Computed values

Task: estimate the r2SCAN on HSE06 geometries result for Ir substituting for Ga in IGZO (InGaZnO₄) [P2/m] (Ga and Zn ordered in rows, charge +3, spin 1/2, about Cs symmetry, nucleus: In with 6 O at 2.15 to 2.23 Å, 4.87 Å from the atom with the most spin).
Answer: quadrupole coupling eQVzz/h of ¹¹⁵In 178 MHz and net spin on the atom (in its Voronoi cell) 0.000 electrons

Task: estimate the HSE06 hybrid DFT result for Ca on In's site in bixbyite In2O3 [Ia-3] (charge +1, spin 1, on the In site with 6 O at a mean 2.18 Å, about Ci symmetry, nucleus: In with 6 O at 2.14 to 2.20 Å, 2.15 Å from the atom with the most spin, mean of 2 alike) (remark: a lower, rearranged state exists).
Answer: quadrupole coupling eQVzz/h of ¹¹⁵In -79.2 MHz, field-gradient asymmetry η 0.55, net spin on the atom (in its Voronoi cell) -0.009 electrons, net s spin on the atom (in its PAW sphere) -0.006 electrons and net p spin on the atom (in its PAW sphere) -0.008 electrons